Simulation summary

## GeSe, sheet, strained +0.8% along both in-plane axes
PET-OMAD-S (machine-learned potential) results
strain energy per atom: 1.014 meV/atom
avg. in-plane σ_2D (tension > 0): 0.492 N/m

## K2PbSnO3 [C2], (001)-plane biaxial strain: +2%, cell clamped out of plane
PBE+D3(BJ) results
strain energy per atom: 2.945 meV/atom
average in-plane stress (tensile positive): 1.066 GPa

## ordered Ge0.125Si0.875 [P-43m]
GGA-PBE results
formation energy from the elements: 0.01 eV per atom

## Sc6BSnSi [P-6]
GGA-PBEsol results
formation energy from the elements: -0.49 eV per atom

## CdAsTe3 [C2/m], under biaxial strain of -1% in the (001) plane
PBE+D3(BJ) results
maximum distance from As to its first-shell neighbors: 2.569 Å
out-of-plane strain ε_⊥ for the (001) orientation: 0.549 %

## hcp Li, [11-20] axis strained uniaxially by +1%
AM05 results
density of states within about 0.2 eV of the Fermi energy: 0.493 states/eV per atom
⟨v_F⟩: 7.623 10⁵ m/s

## Na2V3S6Te [P-62m]
rSCAN results
remark: doubtful: the average over energy may be far from the value at the Fermi level itself, and can even change the other way
density of states within about 0.4 eV of the Fermi energy: 0.419 states/eV per atom

## ZnMgGa2Ge2 [P3m1]
GGA-PBEsol results
cell volume per atom: 18.6 Å^3/atom

## MoS2, sheet
LDA results
IP: 6.17 eV

## Li2ZrMoO4 [P-6m2]
LDA results
density of states within about 0.2 eV of the Fermi energy: 0.651 states/eV per atom

## MnV2O6 [C2/m], at 16 GPa
PBE+U results
magnetic moment: 0.56 μB/atom

## ordered Ga0.75Al0.25N [P-43m], under biaxial strain of +1.6% in the (001) plane
RPBE results
lowest optical phonon frequency at Γ (imaginary shown as negative): 180.9 cm-1